We ran r2SCAN on hexagonal GaN (P63mc) in which S substitutes for 2.08% of the N (dopant concentration 9.2×10²⁰ cm⁻³) (periodically repeated neutral dopants, lattice constants fixed at the undoped r2SCAN values, no SOC) (remark: not checked against measurements) and found that its penetration of the Fermi level into the conduction band of the impurity-free host with as many electrons in a uniform positive background is 1.177 eV.

When β-Ga2O3 (C2/m) with Sn on 2.5% of the Ga sites (9.5×10²⁰ cm⁻³) (periodic array of neutral dopants, site beside 6 O, at the undoped r2SCAN lattice, no spin-orbit coupling) is calculated with HSE06 on r²SCAN geometries (remark: not checked against measurements), the Fermi level relative to the conduction band minimum is 1.055 eV.

We ran TASK on r²SCAN geometries on 3C-SiC (F-43m) with Bi on 3.12% of the C sites (1.5×10²¹ cm⁻³) (periodic array of neutral dopants, at the undoped r2SCAN lattice, no spin-orbit coupling) (remark: not checked against measurements) and found that its penetration of the Fermi level into the conduction band of the impurity-free host with as many electrons in a uniform positive background is 0.691 eV.

We ran TASK on r²SCAN geometries on arsenic-doped silicon (Fd-3m) with a substitutional dopant concentration of 2.3×10²⁰ cm⁻³ (0.463 at.%) (periodically repeated neutral dopants, lattice constants fixed at the undoped r2SCAN values, no SOC) (remark: not checked against measurements) and found that its Fermi level relative to the conduction band minimum is 0.124 eV.

When heavily As-doped 4H-SiC (P6_3mc) with 6.25% substitution on the Si sublattice (3.0×10²¹ cm⁻³) (periodic neutral impurity centers of 3m symmetry, pseudo-cubic site with a first shell of 4 C, pristine r2SCAN lattice vectors, non-SOC calculation) is calculated with LAK on r²SCAN geometries (remark: not checked against measurements; another form is close in energy, and other methods may prefer it; the Fermi level is uncertain), the Fermi level relative to the conduction band minimum is 0.394 eV.

We ran r2SCAN on heavily doped InGaZnO₄ (R3m) in which 1.4×10²¹ zirconium atoms per cm³ replace 11.1% of the indium atoms (crystalline, Ga and Zn in distinct layers, ordered neutral dopants, lattice constants fixed at pristine r2SCAN values, SOC neglected) (remark: not checked against measurements) and found that its penetration of the Fermi level into the conduction band of the impurity-free host with as many electrons in a uniform positive background is 1.344 eV.

When SiGe (F-43m) with Bi on 0.926% of the Si sites (2.2×10²⁰ cm⁻³) (ordered alloy, periodic array of neutral dopants, at the undoped r2SCAN lattice, no spin-orbit coupling) is calculated with TASK on r²SCAN geometries (remark: not checked against measurements), the penetration of the Fermi level into the conduction band of the impurity-free host with as many electrons in a uniform positive background is 0.103 eV.

We ran LAK on r²SCAN geometries on Si3Ge (P-4m2) with Bi on 6.25% of the Ge sites (7.5×10²⁰ cm⁻³) (ordered alloy, periodic array of neutral dopants, at the undoped r2SCAN lattice, no spin-orbit coupling) (remark: not checked against measurements; the sampled k-points may miss some valleys) and found that its penetration of the Fermi level into the conduction band of the impurity-free host with as many electrons in a uniform positive background is 0.359 eV.

When In2O3 (Ia-3) with Ta on 3.12% of the In sites (9.5×10²⁰ cm⁻³) (periodic array of neutral dopants, site beside 6 O, at the undoped r2SCAN lattice, site symmetry 2, no spin-orbit coupling) is calculated with HSE06 on r²SCAN geometries (remark: not checked against measurements; another form is close in energy, and other methods may prefer it), the penetration of the Fermi level into the conduction band of the impurity-free host with as many electrons in a uniform positive background is 1.783 eV.

We ran TASK on r²SCAN geometries on heavily doped InGaZnO₄ (R3m) in which 1.4×10²¹ silicon atoms per cm³ replace 11.1% of the zinc atoms (crystalline, Ga and Zn in distinct layers, ordered neutral dopants, lattice constants fixed at pristine r2SCAN values, SOC neglected) (remark: not checked against measurements) and found that its Fermi level relative to the conduction band minimum is 1.794 eV.

When heavily doped InGaZnO₄ (R3m) in which 3.1×10²¹ titanium atoms per cm³ replace 25% of the zinc atoms (crystalline, Ga and Zn in distinct layers, ordered neutral dopants, lattice constants fixed at pristine r2SCAN values, SOC neglected) is calculated with LAK on r²SCAN geometries (remark: not checked against measurements; dopant states pin the Fermi level, so the carrier count is an estimate), the Fermi level relative to the conduction band minimum in the rigid-band model of the undoped host with the same number of electrons is 1.758 eV and the rigid-band density of states at the Fermi level of the undoped host at the same electron concentration is 2.9e+21 per eV per cm³.

When hexagonal ZnO (P63mc) in which H substitutes for 2.08% of the O (dopant concentration 8.8×10²⁰ cm⁻³) (periodic impurity array (q = 0), undoped r2SCAN latt. params., site sym. 3m, w/o SOC) is calculated with TASK on r²SCAN geometries (remark: not checked against measurements; another form is close in energy, and other methods may prefer it), the penetration of the Fermi level into the conduction band of the impurity-free host with as many electrons in a uniform positive background is 0.987 eV.

We ran TASK on r²SCAN geometries on the P42/mnm phase of SnO₂ in which chlorine substitutes for 1.56% of the oxygen atoms (8.6×10²⁰ dopants per cm³) (neutral dopants in a periodic supercell, undoped r2SCAN lattice parameters, C2v site symmetry, without SOC) (remark: not checked against measurements; another form is close in energy, and other methods may prefer it) and found that its Fermi level relative to the conduction band minimum in the rigid-band model of the undoped host with the same number of electrons is 1.036 eV and its rigid-band density of states at the Fermi level of the undoped host at the same electron concentration is 1.5e+21 per eV per cm³.

We ran HSE06 on r²SCAN geometries on heavily doped InGaZnO₄ (R3m) in which 3.1×10²¹ tin atoms per cm³ replace 25% of the gallium atoms (crystalline, Ga and Zn in distinct layers, ordered neutral dopants, lattice constants fixed at pristine r2SCAN values, SOC neglected) (remark: not checked against measurements; the Fermi level is uncertain) and found that its Fermi level relative to the conduction band minimum is 1.962 eV.

When β-Ga2O3 (C2/m) with Hf on 1.67% of the Ga sites (6.3×10²⁰ cm⁻³) (periodic array of neutral dopants, site beside 6 O, at the undoped r2SCAN lattice, no spin-orbit coupling) is calculated with r2SCAN (remark: not checked against measurements), the Fermi level relative to the conduction band minimum is 0.826 eV.

We ran TASK on r²SCAN geometries on Ga-site-doped InGaZnO₄ (R3m, Nb/(Nb + Ga) = 6.25 at.%, N_Nb = 7.7×10²⁰ cm⁻³) (periodically doped crystal, Ga and Zn segregated by layer, neutral dopants in a Cs configuration, cell held at the pristine r2SCAN size and shape, no spin-orbit interaction) (remark: not checked against measurements; another form is close in energy, and other methods may prefer it) and found that its Fermi level relative to the conduction band minimum is 0.897 eV.

When In2O3 (Ia-3) with Ti on 6.25% of the In sites (1.9×10²¹ cm⁻³) (periodic array of neutral dopants, site beside 6 O, at the undoped r2SCAN lattice, site symmetry 2, no spin-orbit coupling) is calculated with LAK on r²SCAN geometries (remark: not checked against measurements; another form is close in energy, and other methods may prefer it), the Fermi level relative to the conduction band minimum in the rigid-band model of the undoped host with the same number of electrons is 1.654 eV and the rigid-band density of states at the Fermi level of the undoped host at the same electron concentration is 2.4e+21 per eV per cm³.

We ran TASK on r²SCAN geometries on SiGe:Bi (F-43m, N_Bi = 8.7×10²⁰ cm⁻³, 3.7% of Ge sites) (chemically ordered alloy, periodic neutral impurities, r2SCAN lattice of the undoped host, spin-orbit coupling neglected) (remark: not checked against measurements) and found that its penetration of the Fermi level into the conduction band of the impurity-free host with as many electrons in a uniform positive background is 0.263 eV.

When SiGe:Sb (F-43m, N_Sb = 3.7×10²⁰ cm⁻³, 1.56% of Si sites) (chemically ordered alloy, periodic neutral impurities, r2SCAN lattice of the undoped host, spin-orbit coupling neglected) is calculated with LAK on r²SCAN geometries (remark: not checked against measurements), the Fermi level relative to the conduction band minimum in the rigid-band model of the undoped host with the same number of electrons is 0.145 eV and the rigid-band density of states at the Fermi level of the undoped host at the same electron concentration is 3.9e+21 per eV per cm³.

We ran TASK on r²SCAN geometries on phosphorus-doped germanium (Fd-3m) with a substitutional dopant concentration of 2.0×10²⁰ cm⁻³ (0.463 at.%) (neutral dopants arranged periodically, fixed undoped r2SCAN cell, without spin-orbit interaction, Ec evaluated at L) (remark: not checked against measurements) and found that its Fermi level relative to the conduction band minimum in the rigid-band model of the undoped host with the same number of electrons is 0.199 eV and its rigid-band density of states at the Fermi level of the undoped host at the same electron concentration is 1.6e+21 per eV per cm³.

We ran TASK on r²SCAN geometries on hexagonal ZnO (P63mc) in which In substitutes for 2.08% of the Zn (dopant concentration 8.8×10²⁰ cm⁻³) (periodically repeated neutral dopants, lattice constants fixed at the undoped r2SCAN values, no SOC) (remark: not checked against measurements) and found that its penetration of the Fermi level into the conduction band of the impurity-free host with as many electrons in a uniform positive background is 0.987 eV.

We ran TASK on r²SCAN geometries on SnO₂ (P42/mnm) doped on the Sn site at an atomic ratio Ta/(Ta+Sn) of 6.25% (1.7×10²¹ cm⁻³) (periodically repeated neutral dopants, lattice constants fixed at the undoped r2SCAN values, no SOC) (remark: not checked against measurements; dopant states pin the Fermi level, so the carrier count is an estimate) and found that its Fermi level relative to the conduction band minimum in the rigid-band model of the undoped host with the same number of electrons is 1.278 eV and its rigid-band density of states at the Fermi level of the undoped host at the same electron concentration is 1.9e+21 per eV per cm³.

We ran HSE06 on r²SCAN geometries on InGaZnO4 (R3m) with La on 25% of the Zn sites (3.1×10²¹ cm⁻³) (crystal with Ga and Zn in separate layers, periodic array of neutral dopants, at the undoped r2SCAN lattice, no spin-orbit coupling) (remark: not checked against measurements) and found that its Fermi level relative to the conduction band minimum is 1.992 eV.

We ran TASK on r²SCAN geometries on a 3C-SiC crystal (F-43m) with 1.5×10²¹ nitrogen atoms per cubic centimeter incorporated on 3.12% of its carbon sites (periodically repeated neutral dopants, lattice constants fixed at the undoped r2SCAN values, no SOC) (remark: not checked against measurements) and found that its Fermi level relative to the conduction band minimum is 0.672 eV.

When In2O3 (Ia-3) with Si on 6.25% of the In sites (1.9×10²¹ cm⁻³) (periodic array of neutral dopants, site beside 6 O, at the undoped r2SCAN lattice, site symmetry -3, no spin-orbit coupling) is calculated with LAK on r²SCAN geometries (remark: not checked against measurements; another form is close in energy, and other methods may prefer it), the penetration of the Fermi level into the conduction band of the impurity-free host with as many electrons in a uniform positive background is 1.660 eV.

When ZnO (P63mc) with Y on 2.78% of the Zn sites (1.2×10²¹ cm⁻³) (periodic array of neutral dopants, at the undoped r2SCAN lattice, no spin-orbit coupling) is calculated with r2SCAN (remark: not checked against measurements), the penetration of the Fermi level into the conduction band of the impurity-free host with as many electrons in a uniform positive background is 1.222 eV.

We ran HSE06 on r²SCAN geometries on heavily doped InGaZnO₄ (R3m) in which 3.1×10²¹ lutetium atoms per cm³ replace 25% of the zinc atoms (crystalline, Ga and Zn in distinct layers, ordered neutral dopants, lattice constants fixed at pristine r2SCAN values, SOC neglected) (remark: not checked against measurements) and found that its Fermi level relative to the conduction band minimum is 2.074 eV.

We ran HSE06 on r²SCAN geometries on InP (F-43m) with a substitutional selenium concentration of 1.2×10²¹ cm⁻³ (6.25% of the phosphorus sublattice) (periodic doping, neutral charge state, lattice vectors held at pristine r2SCAN+rVV10 values, SOC off) (remark: not checked against measurements; the sampled k-points may miss some valleys) and found that its penetration of the Fermi level into the conduction band of the impurity-free host with as many electrons in a uniform positive background is 1.104 eV.

We ran TASK on r²SCAN geometries on heavily doped InGaZnO₄ (R3m) in which 3.1×10²¹ hydrogen atoms per cm³ replace 6.25% of the oxygen atoms (crystal with Ga and Zn in separate layers, periodic array of neutral dopants, site beside 1 Ga and 3 Zn, at the undoped r2SCAN lattice, no spin-orbit coupling) (remark: not checked against measurements) and found that its penetration of the Fermi level into the conduction band of the impurity-free host with as many electrons in a uniform positive background is 1.933 eV.

When bismuth-doped germanium (Fd-3m) with a substitutional dopant concentration of 2.0×10²⁰ cm⁻³ (0.463 at.%) (neutral dopants arranged periodically, fixed undoped r2SCAN cell, without spin-orbit interaction, Ec evaluated at L) is calculated with TASK on r²SCAN geometries (remark: not checked against measurements; the sampled k-points may miss some valleys), the Fermi level relative to the conduction band minimum is 0.186 eV.

We ran TASK on r²SCAN geometries on Zn-site-doped InGaZnO₄ (R3m, Zr/(Zr + Zn) = 6.25 at.%, N_Zr = 7.7×10²⁰ cm⁻³) (crystalline, Ga and Zn in distinct layers, ordered neutral dopants, lattice constants fixed at pristine r2SCAN values, SOC neglected) (remark: not checked against measurements) and found that its penetration of the Fermi level into the conduction band of the impurity-free host with as many electrons in a uniform positive background is 1.341 eV.

When 3C-SiC (F-43m) with Sb on 6.25% of the C sites (3.0×10²¹ cm⁻³) (periodic array of neutral dopants, at the undoped r2SCAN lattice, no spin-orbit coupling) is calculated with LAK on r²SCAN geometries (remark: not checked against measurements), the penetration of the Fermi level into the conduction band of the impurity-free host with as many electrons in a uniform positive background is 0.952 eV.